Simulation summary

## Pb3C2Ge in Imm2
MS1 results
calculated energy gap: 0.00 eV

## ordered In0.5Ga0.5Sb0.75As0.25 in P3m1, #156, biaxially strained by -3% in the (0001) plane
DFT (LDA) results
D(E) averaged from about 0.2 eV below to about 0.2 eV above E_F: 0.113 states/eV per atom
total energy per atom referenced to zero strain: 19.21 meV per atom
average in-plane stress (tensile positive): -3.543 GPa

## RbAlBr6 in P1, #1
DFT (LDA) results
remark: doubtful
electron effective mass m*: 1.77 m_e

## ordered PtS0.6SeTe0.4 in P3m1, #156, biaxially strained by -2% in the (0001) plane
HSE06+D3(BJ) results
remark: doubtful: it relaxed to a cell whose proportions differ from the given one's by over 8%
calculated energy gap: 0.00 eV

## AlLa in Pm-3m
HISS results
D(E) averaged from about 0.2 eV below to about 0.2 eV above E_F: 0.221 states/eV per atom
average electron speed at the Fermi level: 6.458 10⁵ m/s

## GaNbO4 in Cmcm
r²SCAN+D3(BJ) results
calculated energy gap: 4.22 eV

## LuNi4Al in F-43m, #216
DFT-PBEsol results
bulk modulus K: 166 GPa

## SbAs5P6 in P31m, #157
rVV10 results
calculated energy gap: 0.00 eV

## La5YAu4Ga2 in I4mm, #107
optB86b-vdW results
remark: doubtful: it includes the strain energy of another functional's geometry
enthalpy of formation: -0.74 eV per atom

## BaSc2Zn2 in Cmmm, #65
r²SCAN+SOC results
calculated energy gap: 0.00 eV

## Ti4Pt4In2BiSb in I-4, +4.5% uniaxial strain along [110]
DFT-PBEsol results
remark: doubtful
ε_s: 29.1

## trigonal BaSi2 in P-3m1
TPSS results
calculated energy gap: 0.00 eV
experiment: BaSi2 (orthorhombic): band gap = 1.3 eV (polycrystal, resistivity vs temperature)

## ZnLa2 in Cmcm, #63
DFT-HSE06 results
D(E) averaged from about 0.2 eV below to about 0.2 eV above E_F: 0.915 states/eV per atom

## K2NbSbO6 in Fm-3m, #225
DFT-r2SCAN results
V/N: 12.6 Å³/atom

## Pb2Si in I-4m2, #119
DFT-HSE06 results
V/N: 33.5 Å³/atom

## CdB2SiO6 in R-3, #148
SCAN+rVV10 results
V/N: 9.1 Å³/atom

## Zr5C2N3 in P-6m2, #187
optB86b-vdW results
D(E) averaged from about 0.2 eV below to about 0.2 eV above E_F: 0.527 states/eV per atom

## FeTaTeSe2 in Pm, #6
r²SCAN+D3(BJ) results
remark: not the ground state
V/N: 23.7 Å³/atom

## Co3CuAl4 in P4/mmm
DFT-HSE06 results
D(E) averaged from about 0.2 eV below to about 0.2 eV above E_F: 0.240 states/eV per atom
G_Hill: 121.0 GPa
VRH Young's modulus: 295.3 GPa
elastic stiffness constant C11: 330.2 GPa
elastic stiffness constant C12: 106.9 GPa
elastic stiffness constant C13: 117.0 GPa

## cubic perovskite BaNbO3 in Pm-3m
AM05 results
D(E) averaged from about 0.2 eV below to about 0.2 eV above E_F: 0.244 states/eV per atom

## ordered Mg0.5Zn0.5Te in P-4m2, #115, 3:3 superlattice
PET-OMAD-S (machine-learned potential) results
average lattice thermal conductivity at 300 K: 8.640 W m-1 K-1
lattice thermal conductivity perpendicular to the c axis at 300 K: 9.619 W m-1 K-1
lattice thermal conductivity parallel to c (300 K): 6.682 W m-1 K-1
κ_l,avg (300 K, no isotope scattering): 8.921 W m-1 K-1

## Sc3YO6 in P3m1, #156
DFT-r2SCAN results
remark: without LO-TO splitting
highest-frequency Γ mode without LO–TO splitting: 624 cm-1

## MnCoRhSn in Pmmm, #47
DFT-r2SCAN results
remark: doubtful: it relaxed to a cell whose proportions differ from the given one's by over 8%
V/N: 14.6 Å³/atom

## PdSnBi2 in Cmmm, #65, same cell size and shape as PdSnSb2
DFT (LDA) results
softest optical mode frequency at q = 0 (negative if unstable): 37.24 cm-1